{"formula": "MgZnO₂", "sg": "#26", "case": "point defect B_O, ordered alloy, 2a site coordinated by 2 Mg and 2 Zn at an average distance of 1.98 Å", "xc": "r2SCAN with HSE06 band edges", "remark": "an unsure finite-size correction; the host's gap may be too narrow", "ε(+2/+3) − Ev [eV]": 2.33, "Ec − ε(+2/+3) [eV]": 1.54}
{"formula": "GaAlSb₂", "sg": "#115", "case": "point defect As_Al, chemically ordered alloy", "xc": "r2SCAN+rVV10 with HSE06 band edges", "remark": "spin-orbit coupling matters here, and is left out", "ε(0/+1) − Ev [eV]": 0.62, "Ec − ε(0/+1) [eV]": 0.47}
{"formula": "Se_S in a puckered GeS single layer without substrate", "xc": "hybrid DFT (HSE06)", "remark": "the defect holds the carrier little better than the perfect sheet does; one charge is never the lowest in HSE06 (negative U); an unsure charge correction; such values missed their lab check", "ε(−2/−1) − Ev [eV]": 2.74, "Ec − ε(−2/−1) [eV]": -0.28, "Fermi-level position of the -1/-2 charge-state transition, with the vacuum level as zero [eV]": -2.85}
{"formula": "HfSiO4", "sg": "I41/amd", "case": "Y on Hf's site next to Y on Hf's site, in its lowest form at each charge", "xc": "HSEsol", "remark": "the pair may not be bound; not checked against measurements", "ε(−2/−1) − Ev [eV]": 0.75, "pressure coefficient of the (-1/-2) charge transition level with respect to the valence band edge [meV/GPa]": 2, "pressure derivative of the (-1/-2) level depth below the conduction-band minimum [meV/GPa]": 20}
{"formula": "MgO", "case": "point defect Pt_Mg, total magnetic moment 0 μB for q = +2 and 1 μB for q = +1", "xc": "DD-r2SCAN", "ε(+1/+2) − Ev [eV]": 3.61, "Ec − ε(+1/+2) [eV]": 5.02}
{"formula": "monoclinic HfO₂", "sg": "#14", "case": "Ti_Hf–Liᵢ center, total magnetic moment 1 μB for q = 0 and 2 μB for q = -1", "xc": "HISS", "remark": "this method missed its lab check", "ε(−1/0) − Ev [eV]": 5.45, "Ec − ε(−1/0) [eV]": 1.12}
{"formula": "alpha-quartz GeO₂", "case": "F_O–Y_Ge center, ground-state structure at each charge state q", "xc": "hybrid DFT (HSE06)", "remark": "not checked against measurements", "ε(0/+1) − Ev [eV]": 1.19, "pressure coefficient of the (+1/0) charge transition level with respect to the valence band edge [meV/GPa]": 61, "pressure derivative of the (+1/0) level depth below the conduction-band minimum [meV/GPa]": -5}
{"formula": "stibnite Sb₂S₃", "sg": "#62", "case": "point defect H_S, Wyckoff position 4c, coordinated by 3 Sb at an average distance of 2.75 Å", "xc": "r2SCAN+rVV10 with HSE06 band edges", "remark": "this method missed its lab check", "ε(−1/+1) − Ev [eV]": 1.26, "Ec − ε(−1/+1) [eV]": 0.57}